ωB97X-D3(BJ) gives gaseous AsFBr2 (name: dibromofluoroarsine) a As-F distance of 1.733 Å, a As-Br distance (center to ligand) of 2.308 Å, a Br-As-Br angle of 100 degrees and a Br-As-F angle of 97 degrees.
ωB97X-D3(BJ) predicts that gaseous AsF4⁺ (singlet, cation of: arsenic tetrafluoride) has a As-F distance (center to ligand) of 1.633 Å, a smallest F-As-F angle of 109 degrees and a largest F-As-F angle of 110 degrees.
ωB97X-D3(BJ) gives gaseous AsFCl⁺ (singlet, cation of: chlorofluoroarsenic) a As-F distance of 1.673 Å, a As-Cl distance of 2.040 Å and a Cl-As-F angle of 100 degrees.
ωB97X-D3(BJ) gives gaseous AsFCl2⁺ (doublet, cation of: dichlorofluoroarsine) a As-F distance of 1.677 Å, a As-Cl distance (center to ligand) of 2.063 Å, a Cl-As-Cl angle of 112 degrees and a Cl-As-F angle of 106 degrees.
ωB97X-D3(BJ) gives gaseous AsF2⁺ (singlet, cation of: arsenic difluoride) a As-F distance (center to ligand) of 1.657 Å and a F-As-F angle of 98 degrees.